Task: estimate the r2SCAN meta-GGA result for a (100)-oriented surface of orthorhombic tungsten diphosphide (6.3 Å film).
Answer: electronic DOS in a window of about ±0.2 eV centered on the Fermi energy 0.582 states/eV per atom

Task: estimate the r2SCAN meta-GGA result for a neutral In vacancy defect in Pd3Au2In2 (space group #166) (28-atom cell).
Answer: average nearest-neighbor outward relaxation at the defect site -0.137 Å and largest displacement magnitude among host-lattice atoms 1.197 Å

Q: What does HSE06+D3(BJ) give for a sheet of In2Te5(II) (space group C2/c) (1 layer)?
A: The calculated E_g is 1.73 eV.

Task: estimate the r2SCAN meta-GGA result for an In-for-Ge substitution in V7Ge (space group #200) (1 in 4).
Answer: substitutional energy 1.96 eV

Q: What does r²SCAN+SOC give for Mg2Ag2Ga2Se5I (space group Cc) (far pair) (remark: doubtful: it includes the strain energy of another functional's geometry)?
A: The E_int of the pair (< 0 for attraction) is -0.025 eV.

Task: estimate the r2SCAN meta-GGA result for Ag5Cu2Al7 (space group #187).
Answer: electronic DOS in a window of about ±0.4 eV centered on the Fermi energy 0.245 states/eV per atom

Q: What does r2SCAN meta-GGA give for a Bi-for-Sn substitution in strontium tin oxide (space group #63) (1 in 6) (remark: doubtful: the moment doesn't fit the electron count, so bands are partly filled on this k-mesh)?
A: The net spin magnetic moment per cell is 0.778 μB and the largest local spin magnetic moment μ_spin is 0.116 μB.

Task: estimate the HSE06 hybrid DFT result for an Ag-for-Pd substitution (6-fold site) in LuPdAl (space group #157) (1 in 9).
Answer: electronic DOS in a window of about ±0.4 eV centered on the Fermi energy 0.492 states/eV per atom